DFT results

## α-cristobalite SiO2(101) surface with 4.9 single silanol groups per nm², Ru atom (in a molecule with no bond to the surface; bonded to 8 C) of intact adsorbed RuCpEt(CO)2, coverage 0.61 per nm²
r²SCAN ΔSCF on r²SCAN+rVV10 geometries results
remark: its lab check passed, but had no case like this; its calibration, in a metal, may not carry over; less sure for a transition metal in a compound
core-level Ru 3d5/2 binding energy (from the vacuum level of the adsorbate-free surface, calibrated to one measured line): 287.55 eV

## clean (10-10) surface of AlN, Ru atom (bonded to 9 C, and to Al of the surface) of intact adsorbed Ru(EtCp)2, coverage 0.59 per nm²
PBEsol ΔSCF on r²SCAN+rVV10 geometries results
remark: its lab check passed, but had no case like this; partly dissociated, with a bond stretched by over 18%; its calibration, in a metal, may not carry over; less sure for a transition metal in a compound
core-level Ru 3d5/2 binding energy (from the vacuum level of the adsorbate-free surface, calibrated to one measured line): 284.96 eV

## Ru(0001), with a full layer of H in fcc hollows, surface Ru atom (bonded to 4 H and 9 Ru; 0.1 Å above the adsorbate-free surface's top heavy atom) beside intact adsorbed CF, coverage 0.99 per nm²
r²SCAN ΔSCF on r²SCAN+rVV10 geometries results
remark: its lab check passed, but had no case like this; at best metastable, as a reacted form is lower; a bond of the surface opens
core-level Ru 3d5/2 binding energy (from the Fermi level, calibrated to one measured line): 279.93 eV
core-level Ru 3d5/2 binding-energy shift (relative to the substrate's own line): -0.07 eV
initial-state part of the Ru 3d5/2 shift (relative to the substrate's own line): -0.16 eV
final-state (screening) part of the Ru 3d5/2 shift (relative to the substrate's own line): 0.09 eV

## bare θ-TaN(0001), ending in Ta, Ru atom (bonded to 3 Ta of the surface) of reacted RuO4 (split into Ru (on Ta) and 4 × O (on Ta)), coverage 1.12 per nm²
PBEsol ΔSCF on r²SCAN+rVV10 geometries results
remark: its lab check passed, but had no case like this; the surface is metastable, as it has a lower form; its calibration, in a metal, may not carry over; other products may be lower; less sure for a transition metal in a compound
core-level Ru 3d5/2 binding energy (from the Fermi level, calibrated to one measured line): 279.08 eV

## Si0.5Ge0.5(100)-p(2×2) (clean, asymmetric-dimer model), Ru atom (in O3Ru; bonded to 3 O, and to Si and 2 Ge of the surface) of reacted RuO4 (split into ORu (on Ge and Si), 2 × O (on Ge and Si) and O (on Si)), coverage 0.82 per nm²
HSE06 ΔSCF on r²SCAN+rVV10 geometries results
remark: its lab check passed, but had no case like this; one random arrangement of the alloy; its calibration, in a metal, may not carry over; other products may be lower; less sure for a transition metal in a compound
core-level Ru 3d5/2 binding energy (from the vacuum level of the adsorbate-free surface, calibrated to one measured line): 284.45 eV